Calculations on a Se vacancy with added 2 F near the interface of amorphous Al2O3 on monolayer WSe2 (1L-WSe2 side of interface 1, defect-interface separation 1.6 Å) with HISS (remark: one site in one model; includes a wider rearrangement of the stack; the passivant doesn't stay bonded at the defect; not checked against measurements) yield an Eb relative to 2 free F atoms (positive if bound), at fixed charge q = -2 of 9.46 eV.
Calculations on an As vacancy with added 2 F near the interface of Al2O3 on Ga-terminated GaAs(001) (1.7 Å into the GaAs from interface 1, the upper cation-terminated (001) face of GaAs against Al2O3) with HISS (remark: one site in one model; includes a wider rearrangement of the stack; not checked against measurements) yield an Eb relative to 2 free F atoms (positive if bound), at fixed charge q = -1 of 10.01 eV.